Simulation summary

Formula, Symmetry, Theory, Wavelength (dip in reflectance) [nm], Reflectance (dip in reflectance) [%]
La6N3SeS2, C2/m, DFT-r2SCAN, 610, 6
AuTaTiC, R3m, DFT-r2SCAN, 520, 43
GaZn3Ag4Ba2, P-4m2, DFT-r2SCAN, 650, 69
W2YSi2, I4/mmm, DFT-r2SCAN, 750, 45
Sc6BSe5, C2/m, DFT-r2SCAN, 420, 23
Sr6Sb2ON, Fm-3m, r²SCAN+rVV10, 690, 9
ytterbium trialuminide, Pm-3m, DFT-r2SCAN, 700, 54
PtLaGe, P-6m2, DFT-r2SCAN, 490, 32
Sn3P2Se6, P-3, r²SCAN+rVV10, 660, 38
Y5Ru3, I4/mcm, DFT-r2SCAN, 560, 53
PtPd2CuO6, Cmmm, r²SCAN+U, 660, 36
Rh2HfY2, P4/mbm, DFT-r2SCAN, 620, 50